First-principles data

## AcGaHfO<sub>5</sub> (C2/c)
r2SCAN results
hole effective mass m<sub>h</sub>* at 10° to the [101] axis: 1.9 mₑ
hole effective mass m<sub>h</sub>* at 5° to the [10−1] axis: 2.7 mₑ
b-axis hole effective mass: 8.1 mₑ

## Na<sub>2</sub>Li<sub>2</sub>OsO<sub>6</sub> (P-31m)
r2SCAN results
hole effective mass in the ab plane: 3.3 mₑ

## Cu<sub>2</sub>CdF<sub>8</sub> (I422)
r2SCAN results
hole effective mass in the ab plane: 8.0 mₑ
hole effective mass along the c axis: 28 mₑ

## Ruddlesden–Popper Ba<sub>3</sub>Sn<sub>2</sub>O<sub>7</sub>
r2SCAN results
hole effective mass in the ab plane: 4.4 mₑ
hole effective mass along the c axis: 2.5 mₑ

## Bi2Te2S (P21/m)
r2SCAN+rVV10 results
b-axis hole effective mass: 0.50 mₑ
hole effective mass at 12° from the normal to the ab plane: 1.3 mₑ
hole effective mass at 12° from the a axis: 1.6 mₑ

## Cs<sub>2</sub>K<sub>2</sub>BeAs<sub>2</sub> (R-3m)
r2SCAN+rVV10 results
hole effective mass in the ab plane: 2.1 mₑ
hole effective mass along the c axis: 8.4 mₑ

## C<sub>12</sub>H<sub>16</sub>Cl<sub>2</sub>MnN<sub>2</sub>O<sub>3</sub> (P-1)
r2SCAN+rVV10 results
a-axis hole effective mass: 9.6 mₑ

## C10H11NO4S (P-1)
r2SCAN+rVV10 results
hole effective mass at 26° from the a axis: 3.4 mₑ
hole effective mass m<sub>h</sub>* at 7° to the [11−1] axis: 10 mₑ

## OsOF4 (P212121)
r2SCAN+rVV10 results
hole effective mass along the c axis: 9.4 mₑ
b-axis hole effective mass: 12 mₑ
a-axis hole effective mass: 20 mₑ

## CsNa2NbO4 (I-42m)
r2SCAN results
hole effective mass in the ab plane: 2.6 mₑ
hole effective mass along the c axis: 4.8 mₑ

## Mg<sub>3</sub>SnSe<sub>4</sub> (I-42m)
r2SCAN+rVV10 results
hole effective mass in the ab plane: 0.57 mₑ
hole effective mass along the c axis: 13 mₑ

## Cu<sub>2</sub>VO<sub>5</sub> (Pnnm)
r2SCAN results
hole effective mass along the c axis: 4.1 mₑ
a-axis hole effective mass: 7.9 mₑ
b-axis hole effective mass: 11 mₑ

## C<sub>7</sub>H<sub>13</sub>CoN<sub>12</sub> (P-1)
r2SCAN+rVV10 results
hole effective mass at 2° from the a axis: 13 mₑ

## CsRbHgBr<sub>4</sub> (P2<sub>1</sub>/m)
r2SCAN+rVV10 results
b-axis hole effective mass: 0.40 mₑ
hole effective mass at 10° from the a axis: 6.5 mₑ
hole effective mass at 10° from the normal to the ab plane: 13 mₑ

## Zn3Al2S6 (R3)
r2SCAN results
hole effective mass in the ab plane: 4.7 mₑ
hole effective mass along the c axis: 0.58 mₑ

## Rb<sub>2</sub>Ag<sub>2</sub>PuS<sub>4</sub> (C2/m)
r2SCAN+rVV10 results
b-axis hole effective mass: 0.86 mₑ
a-axis hole effective mass: 3.5 mₑ